First-principles data

Formula, Space group, Case, Method, Theoretical E_g [eV]
ordered ZnS0.5Se0.5, R3m, 3 GPa, HSE06, 2.64
ScIn3O6, R3, (0001) plane strained biaxially by +3%, PBE0, 4.05